Computed values

Calculations on a Si atom (bonded to 4 N) of gaseous tetrakis(dimethylamino)silane (Si(NMe2)4) (molecule in vacuo) with r2SCAN ΔSCF on r2SCAN+rVV10 geometries yield a Si 2p3/2 BE (vs. E_vac, one-point calibration to experiment) of 106.11 eV, a Si 2p3/2 CLS relative to Si coordinated to 4 H in an isolated SiH4 molecule of -0.99 eV, an initial-state contribution to the silicon 2p3/2 chemical shift from silicon with 4 bonded hydrogen neighbours in SiH4 vapour of -0.27 eV and a screening term in ΔEB(Si 2p3/2) relative to Si bound to 4 H in SiH4(g) of -0.72 eV.

With rev-vdW-DF2, we obtain for the dissociation of SiHCl2* into SiHCl* and Cl* on Si-terminated hexagonal MoSi2(10-11) a length of the breaking Cl-Si bond in the transition state of 2.29 Å, an absolute value of the transition-state imaginary frequency, frozen slab of 22 1/cm, a transition-state net Bader charge of the adsorbate of -0.39 e and a ZPE difference between transition state and initial state of -0.01 eV.

With r²SCAN, we obtain for interstitial Au in diamond cubic Si (Fd-3m) (net spin 0 μB at charge +1 and 1 μB at charge 0) (remark: one charge is never the lowest (negative U); such values missed their lab check) a Franck–Condon relaxation energy in charge state +1 after a vertical transition from charge state 0 of 0.18 eV.

With HSE06, we obtain for amorphous indium zinc oxide (In:Zn = 1:3 in atomic ratio) with interstitial hydrogen (realization no. 6 of the 153-atom cell, electron chemical potential at the CBM, atomic reference ½H2) (remark: a learned potential made the glass; not checked against measurements) a site-minimum formation energy, charge +1 of -1.49 eV and an energy of formation at the most favourable site (charge -1, only the hydride included at -1) of 1.04 eV.

Calculations on beta-WB with PBEsol + Boltzmann transport (remark: the same calculation in r2SCAN missed its lab check) yield an electron-phonon resistivity at 295 K along [100] of 15.9 μΩ·cm, a b-axis phonon-limited resistivity at 295 K of 12.1 μΩ·cm, a phonon-limited electrical resistivity along c at 295 K of 11.5 μΩ·cm and a directionally averaged electron-phonon resistivity at 295 K of 12.9 μΩ·cm.

With r2SCAN+rVV10, we obtain for Al2Me6 adsorbed on α-cristobalite SiO2(101) with 4.9 single silanols per nm² (undissociated, 0.61 molecules/nm²) (remark: partly dissociated, with a bond stretched by over 18%) a shortest Al(adsorbate)-O(surface) bond length of 1.96 Å and a maximum change in Al–C bond length upon adsorption of 2.937 Å.

Calculations on Mo(PhEt)2 adsorbed on Mo(321) (PhEt: ethylbenzene) with detailed balance with unit sticking on r2SCAN+rVV10//rev-vdW-DF2 (remark: the same calculation in rev-vdW-DF2 missed its lab check on binding energies) yield a log10 k_des (s⁻¹) at 200 °C of -50.9, a log10 k_des (s⁻¹) at 300 °C of -38.9 and a log10 k_des (s⁻¹) at 400 °C of -30.5.

With LAK on r2SCAN geometries, we obtain for a Ga atom (bonded to 4 O; 3.37 Å from the defect) at an O vacancy (charge +2; the missing O was bonded to 2 In and 1 Zn; nearest metals In at 2.3 Å, In at 2.6 Å, Zn at 2.8 Å, Ga at 2.9 Å and Ga at 3.4 Å) in In-Ga-Zn oxide (amorphous, 3:2:1 metal atomic ratio) (remark: such values missed their lab check; a learned potential made the glass; the sign means little, as η is near 1) a ⁷¹Ga quadrupolar coupling constant C_Q of 8.4 MHz.

With rev-vdW-DF2, we obtain for CH3NC(CH3)NCH2(ads) → CH3NC(CH3)NCH(ads) + H(ads) on CoAl(110) with mixed Al/Co termination (remark: not checked against measurements) an energy of reaction with all species adsorbed separately of -0.37 eV.

Calculations on cubic TaN(100) + 2.6 F/nm² (adsorbed on the bare surface) (0.77 nm² surface cell) with r2SCAN+rVV10 (remark: the starting surface has a lower form) yield a mean Bader charge of added F bonded to 1 Ta of -0.71 e and a d_F-Ta (avg.), added F bound to 1 Ta of 1.917 Å.

Calculations on an O atom (bonded to 2 In, 1 Ga and 1 Zn at 1.98 to 2.20 Å) in a-InGaZnO4 model prepared by cooling at 270 K/ps (pristine, quenched model 1) with r²SCAN (remark: such values missed their lab check; a learned potential made the glass) yield an oxygen-17 quadrupolar coupling C_Q of 2.69 MHz and an asymmetry parameter η of the electric field gradient tensor of 0.46.

Calculations on a shorted capacitor of tetragonal (P4mm) BaTiO3 (001) between RuO2-ended SrRuO3(001) electrodes (13 cation planes thick, ending in BaO, cubic perovskite SrRuO3 strained to fit the film, abrupt single-domain model, at the interface that the polarization points toward) with r2SCAN+rVV10 (remark: not checked against measurements) yield an areal number density of film O to electrode Ru contacts of 6.4 per nm², a smallest interatomic separation between film-side O and electrode-side Ru of 2.04 Å, an avg. contact length, film O to electrode Ru of 2.04 Å, an areal number density of film Ba to electrode O contacts of 25.4 per nm², a smallest interatomic separation between film-side Ba and electrode-side O of 2.82 Å and an avg. contact length, film Ba to electrode O of 2.82 Å.

With HSE06 on r2SCAN+rVV10 geometries, we obtain for layered hexagonal AlN (layers constrained to be planar) with 25% of the cations replaced by B atoms that fill adjacent basal planes one after another (Al36B12N48 supercell, cell shape and volume relaxed to zero stress) (remark: this method missed its lab check) a theoretical bandgap energy (counting any defect levels) of 4.25 eV.

Calculations on an In atom (bonded to 5 O and 1 H; to 6 O without the defect; 1.83 Å from the defect) at an O vacancy holding one H (charge -1; as H on metal; the missing O was bonded to 1 In, 1 Ga and 2 Zn; nearest metals Zn at 1.9 Å, Ga at 1.9 Å, In at 2.2 Å, Zn at 2.3 Å and Zn at 3.4 Å) in In-Ga-Zn oxide (amorphous, 5:1:6 metal atomic ratio) with r²SCAN (remark: not checked against measurements; a learned potential made the glass; it may ionize in a larger cell; metals trap two of the electrons, and in HSE06 such forms are almost never as stable as charge +1; without the cell's charged background, about 0.2 eV higher per unit of positive charge; with the core hole its sign may differ) yield an In 1s binding energy shift in the initial-state approximation, relative to the In mean in the pristine film of 0.32 eV and an In 1s binding energy shift without final-state effects, relative to the same atom in the absence of the defect of 0.40 eV.

With LDA, we obtain for aluminum and tungsten co-doped ZrO2, monoclinic P21/c polymorph, 12.5% and 6.25% of cation sites respectively (σ = 0, single SQS configuration, Zr26Al4W2O64) (remark: not checked against measurements) a theoretical bandgap energy (counting any defect levels) of 2.51 eV.

With LDA, we obtain for wz-AlN with a cation-site La concentration of 8.33% ((0001) film, equibiaxial strain 0%, one SQS realization, cell contents Al44La4N48) (remark: the same calculation in r2SCAN+rVV10 missed its lab check) a piezoelectric coupling coefficient kt^2 of 7.6 %.